DFT results

ruthenium (Ru) (space group P6<sub>3</sub>/mmc, No. 194), atomic I_ads on the (0001) face, unreconstructed, with the B step (close-packed, with a triangular microfacet), on the vicinal (01-19) surface with terraces 10.5 Å wide on average, between A and B steps in turn, one I per 8.1 Å of step, with I at the step, bonded to 1 Ru of the step's edge and 1 Ru of the terrace
functional: DFT-PBEsol
remark: not checked against measurements; on a coarse k-mesh; may be a saddle
energy above its best site at the step: 0.51 eV